Task: estimate the transition-state theory on HSE06-D3(BJ)//r²SCAN+rVV10 (no better than guessing on published processes) result for the initial uptake of HfCl4 after the inhibitor butanethiol (100 Pa; a layer with a one-molecule gap in each cell wherever it stays) on OH-terminated amorphous MoO₃ (4.1 groups/nm², a model for natively oxidized Mo) relative to OH-terminated amorphous SiO₂ (4.1 groups/nm²) (precursor pressure of 10 Pa) (remark: r2SCAN+rVV10 missed its lab check on sticking probabilities; first steps on ideal surfaces, not a film's selectivity; one patch of a glass that a learned potential made; the slab has a lower form; this approach missed its lab check on selectivity).
Answer: log₁₀(r(oxidised Mo)/r(SiO₂)), T = 150 °C 0.0, log₁₀(r(oxidised Mo)/r(SiO₂)), T = 250 °C -0.1 and log₁₀(r(oxidised Mo)/r(SiO₂)), T = 350 °C -0.1